First-principles data

r2SCAN+rVV10 predicts that the tetragonal NbPd$_3$ (112)/rhombohedral ZnPtF$_6$ (01$\bar{1}$2) interface (remark: this method failed a lab check: work of separation) has a work of separation of 1.35 J m-2.
r2SCAN+rVV10 predicts that the cubic LaZn (110)/monoclinic Ta$_2$O$_5$ (100) interface has a shortest nearest-neighbor distance across the interface of 2.42 Å and an interface dipole of -1.39 eV.
r2SCAN+rVV10 gives the tetragonal ZrO$_2$ (100)/cubic ZnS (100) interface a work of separation of 1.09 J m-2, a shortest nearest-neighbor distance across the interface of 1.94 Å and an interface dipole of -1.18 eV.
r2SCAN with HSE06 band edges gives the interface between TiAl$_2$ and ZnTe (110) (remark: this method failed its lab check) an electron Schottky barrier of 1.16 eV and a hole Schottky barrier of 0.80 eV.
r2SCAN with HSE06 band edges gives the interface between ScNi and c-BN (110) (remark: this method failed its lab check) an electron Schottky barrier of 3.04 eV and a hole Schottky barrier of 2.75 eV.
r2SCAN gives a crystalline Ti$_3$TaN$_4$ gate electrode on a-Al$_2$O$_3$ (remark: a learned potential made the glass) a work function of the separated electrode of 2.800 eV and a rigid work of separation of 1.244 J m-2.
r2SCAN+rVV10 gives the monoclinic Sr$_2$Ru$_3$O$_{10}$ (10$\bar{1}$)/rhombohedral NaInS$_2$ (10$\bar{1}$4) interface (remark: this method failed a lab check: work of separation) a work of separation of 0.83 J m-2.
r2SCAN+rVV10 with HSE06 band edges predicts that the perovskite YScO$_3$ (100)/cubic ScPtSb (110) heterojunction has a valence band discontinuity ΔE$_v$ (positive if higher in the film) of -3.51 eV and a conduction band discontinuity ΔE$_c$ (positive if higher in the film) of 2.01 eV.